Computed values

Compound & Space group & Method & Remark & Computed band gap [eV] & lab value \\
\hline
LiSH & R3m & HSE06 & - & 5.01 & - \\
SnS & P4/nmm & HSE06 & - & 1.05 & SnS (α, herzenbergite): band gap = 1.1 eV (bulk) \\
CaZnGa & Imm2 & r²SCAN & - & 0.00 & - \\
LiBeAs & P4/nmm & HSE06 & - & 1.58 & - \\
InCl & P4/nmm & HSE06 & - & 2.84 & - \\
VH$_{2}$ & I4/mmm & r2SCAN+rVV10 & - & 0.00 & - \\
Pr-Pd-Hg-Tl compound PrPd2Hg4Tl3 & Amm2, #38 & PBEsol & 4f levels left out & 0.00 & - \\
NaGaS$_{2}$ & C2/c & HSE06 & - & 3.72 & - \\